{"formula": "W4MnSi2", "sg": "C2/c", "xc": "r2SCAN meta-GGA", "calculated band gap [eV]": 0.00}
{"formula": "tetragonal Fe2Al2Ge (iron aluminum germanide)", "sg": "I4/mmm", "xc": "r2SCAN meta-GGA", "shear modulus [GPa]": 65, "Young modulus [GPa]": 164}
{"formula": "hexagonal intermetallic Ti2Fe3Al", "sg": "P63/mmc", "case": "(21-30) slab", "xc": "r2SCAN meta-GGA", "work function [eV]": 3.90}
{"formula": "Sr5O4", "sg": "I4/mmm", "xc": "r2SCAN meta-GGA", "crystallographic density Dx [g/cc]": 4.05, "E_hull (compound itself excluded from the hull) [meV atom⁻¹]": 269, "atomisation energy per atom [eV per atom]": 4.64}
{"formula": "orthorhombic AgB2Fe2Ni3O10", "sg": "Pbam", "xc": "r2SCAN+U", "magnetic moment per atom [μB per atom]": 0.28}
{"formula": "orthorhombic intermetallic BaPd5Bi3", "sg": "Cmcm", "xc": "r2SCAN meta-GGA", "shear modulus [GPa]": 12, "Young modulus [GPa]": 34}
{"formula": "SrTa3O4", "sg": "C2/m", "xc": "r2SCAN meta-GGA", "formation energy [eV per atom]": -2.52}
{"formula": "Be2Sb2O7", "sg": "P-1", "xc": "r2SCAN meta-GGA", "incompressibility [GPa]": 166}
{"formula": "olivine FeMgO4Si", "xc": "r2SCAN+U", "crystallographic density Dx [g/cc]": 3.81, "E_hull (compound itself excluded from the hull) [meV atom⁻¹]": 0}
{"formula": "tetragonal MgMn3Te4 (magnesium manganese telluride)", "sg": "P4/nmm", "xc": "r2SCAN+rVV10", "crystallographic density Dx [g/cc]": 5.18, "E_hull (compound itself excluded from the hull) [meV atom⁻¹]": 22, "atomisation energy per atom [eV per atom]": 3.44}
{"formula": "BiPO4", "sg": "Pnma", "case": "(001) surface", "xc": "r2SCAN meta-GGA", "specific surface energy [J m⁻²]": 0.51}
{"formula": "cubic intermetallic FeCo2Zn", "sg": "Fm-3m", "xc": "r2SCAN meta-GGA", "shear modulus [GPa]": 70, "Young modulus [GPa]": 185}
{"formula": "Ba2Fe3CdAs4", "sg": "P4/nmm", "case": "double counting: fixed, bands: r2scan, kelvin: 600", "xc": "r2SCAN+DMFT at 600 K with a fixed double counting", "proportion of states on the magnetic ions at the poorer edge of the DMFT band gap, defined as 0 if the gap is absent or set by a broad band [%]": 0.00}
{"formula": "tetragonal intermetallic CoZn2", "sg": "I4/mmm", "xc": "r2SCAN meta-GGA", "formation energy [eV per atom]": 0.32}
{"formula": "hexagonal Y2PdAs2 (yttrium palladium arsenide)", "sg": "P63/mmc", "xc": "r2SCAN meta-GGA", "magnetic moment per atom [μB per atom]": 0.00}
{"formula": "rhombohedral MgScAlO4 (magnesium scandium aluminum oxide)", "sg": "R3m", "xc": "HSE06 hybrid DFT", "calculated smallest direct gap [eV]": 6.11}
{"formula": "monoclinic Li2MgAs2 (lithium magnesium arsenide)", "sg": "C2/m", "xc": "r2SCAN+rVV10", "magnetic moment per atom [μB per atom]": 0.00}
{"formula": "triclinic Ga2MoSe6 (gallium molybdenum selenide)", "sg": "P1", "xc": "r2SCAN+rVV10", "crystallographic density Dx [g/cc]": 5.31, "E_hull (compound itself excluded from the hull) [meV atom⁻¹]": 53, "atomisation energy per atom [eV per atom]": 3.73}
{"formula": "monoclinic BaGe2N5Nb", "sg": "P21/c", "xc": "r2SCAN+rVV10", "crystallographic density Dx [g/cc]": 5.52, "E_hull (compound itself excluded from the hull) [meV atom⁻¹]": 10, "atomisation energy per atom [eV per atom]": 5.33}
{"formula": "CoHfS3", "sg": "R-3", "xc": "r2SCAN+rVV10", "atomic volume [Å³/atom]": 18.8}
{"formula": "monoclinic SrSc2TiS6 (strontium scandium titanium sulfide)", "sg": "P21/c", "xc": "r2SCAN meta-GGA", "atomic volume [Å³/atom]": 21.7}
{"formula": "Ti5Ta4N7", "sg": "R-3m", "xc": "r2SCAN meta-GGA", "atomic volume [Å³/atom]": 10.9}
{"formula": "monoclinic Mg2TaO4 (magnesium tantalum oxide)", "sg": "Cm", "case": "nonmagnetic calculation", "xc": "r2SCAN meta-GGA", "formation energy [eV per atom]": -2.90}
{"formula": "rhombohedral B2S6Te3", "sg": "R-3c", "xc": "r2SCAN meta-GGA", "magnetic moment per atom [μB per atom]": 0.00}
{"formula": "cubic V4Ni2C (vanadium nickel carbide)", "sg": "Fd-3m", "xc": "r2SCAN meta-GGA", "incompressibility [GPa]": 222}
{"formula": "cubic ZrO2", "sg": "Fm-3m", "xc": "r2SCAN meta-GGA", "incompressibility [GPa]": 257, "experimental value": "ZrO2 (cubic, Fm-3m): bulk modulus 239 GPa (film, nanostructure, nanocrystalline, 5-10 nm grains, stabilizer-free, derived from indentation, nanoindentation)"}
{"formula": "VSbP", "sg": "P2", "xc": "r2SCAN+rVV10", "crystallographic density Dx [g/cc]": 5.89, "E_hull (compound itself excluded from the hull) [meV atom⁻¹]": 124, "atomisation energy per atom [eV per atom]": 4.26, "DOS at the Fermi level [per eV per atom]": 0.38}
{"formula": "orthorhombic zinc thioaluminate (ZnAl2S4)", "sg": "Cmc21", "xc": "DD-r2SCANH with spin-orbit coupling", "offset of the lowest direct gap above the band gap computed with DD-r²SCANH [eV]": 0.34}
{"formula": "β-lithium gallate", "xc": "G0W0@r2SCAN (with r2SCAN's spin-orbit coupling added)", "calculated minimum direct band gap (G0W0+SOC) [eV]": 6.19, "calculated offset of the smallest direct gap above the band gap in G0W0 with SOC [eV]": 0.00}
{"formula": "monoclinic intermetallic Y4Co5Ru", "sg": "C2", "xc": "r2SCAN meta-GGA", "maximum local magnetic moment [μB]": 1.77, "μ_0M_s [T]": 0.00, "absolute spin polarisation at the Fermi level [%]": 0.00, "ferromagnetic stabilization energy relative to the lowest competing magnetic order [meV per magnetic atom]": -18}
{"formula": "triclinic CuZr2O5 (copper zirconium oxide)", "sg": "P-1", "xc": "r2SCAN meta-GGA", "formation energy [eV per atom]": -2.96}
{"formula": "cubic intermetallic FeRhGa2", "sg": "Fm-3m", "case": "double counting: fixed, bands: r2scan, kelvin: 600", "xc": "r2SCAN+DMFT at 600 K with a fixed double counting, paramagnetic", "DMFT spectral gap in the paramagnetic state [eV]": 0.0, "largest screened local moment along one axis from paramagnetic DMFT [μB]": 0.39, "largest unscreened (instantaneous) local moment along one axis within DMFT [μB]": 1.76}